[r2SCAN] Ca2 Cu2 Ge1 (C2/c): N(EF) = 0.24 per eV per atom
[r2SCAN] Co3 Mg1 P2 (C2/m): N(EF) = 0.43 per eV per atom
[r2SCAN+rVV10] Ga1 S8 Zr4 (R-3m): N(EF) = 0.30 per eV per atom
[r2SCAN] Ir2 La6 Pt1 Rh1 (R3): N(EF) = 0.65 per eV per atom
[r2SCAN] Ru3 V1 Y2 (P63/mmc): N(EF) = 0.64 per eV per atom
[r2SCAN] Co1 Ir2 La6 Pt1 (R3): N(EF) = 0.67 per eV per atom
[r2SCAN] C1 Mg1 Sc3 (Pm-3m): N(EF) = 0.47 per eV per atom
[r2SCAN] Pt5 Rh1 V2 (Amm2): N(EF) = 0.93 per eV per atom
[r2SCAN] In1 Mn1 Pt2 (Pmmn): N(EF) = 0.25 per eV per atom
[r2SCAN+rVV10] CrNbTe4 (P2/m): N(EF) = 0.23 per eV per atom
[r2SCAN] La3Pd7As4 (C2/m): N(EF) = 0.30 per eV per atom
[r2SCAN] PdCuGa5 (C2/c): N(EF) = 0.21 per eV per atom
[r2SCAN] YRu4Sn6 (I-42m): N(EF) = 0.63 per eV per atom
[r2SCAN] As2 Ca1 Ni5 (Immm): N(EF) = 0.65 per eV per atom
[r2SCAN] UAl (Pmma): N(EF) = 1.14 per eV per atom
[r2SCAN] Ba1 Ga1 Zn1 (Imm2): N(EF) = 0.43 per eV per atom
[r2SCAN] Au1 Co5 S8 (F-43m): N(EF) = 0.29 per eV per atom
[r2SCAN] Cu1 Ru1 Y3 (Pmmn): N(EF) = 0.89 per eV per atom
[r2SCAN] Ti4MnPd (P4/mmm): N(EF) = 1.07 per eV per atom
[r2SCAN] Ni1 Pt1 Zn1 (Cm): N(EF) = 0.49 per eV per atom
[r2SCAN] Pd2 Pt1 Sn4 (R-3m): N(EF) = 0.32 per eV per atom
[r2SCAN] Co1 Ge7 Y3 (Amm2): N(EF) = 0.32 per eV per atom
[r2SCAN] Mg1 Rh4 Ti3 (R-3m): N(EF) = 1.14 per eV per atom
[r2SCAN] Ag2 Si2 Sr1 (P4/nmm): N(EF) = 0.36 per eV per atom